According to r2SCAN meta-GGA, Au<sub>10</sub>Zr<sub>24</sub>C<sub>12</sub>PS in P2<sub>1</sub>/m, monoclinic has a heat of formation of -0.85 eV per atom.

At the HSE06 hybrid DFT level, GaAgLi<sub>2</sub>SiS<sub>5</sub> in P2<sub>1</sub>, monoclinic shows a heat of formation of -0.97 eV per atom.

At the derived from HSE06, and from the study of self-trapping (r2SCAN, with the carrier's self-interaction removed), with any spin-orbit correction level, Na<sub>2</sub>SrO<sub>4</sub> in C2/m, monoclinic shows a computed band gap (including any spin-orbit correction) minus the self-trapped hole level depth of 1.73 eV.

At the r2SCAN meta-GGA level, a (041)-oriented surface of orthorhombic Ir2CuB in Cmcm, orthorhombic shows a surface energy σ of 2.31 J/m².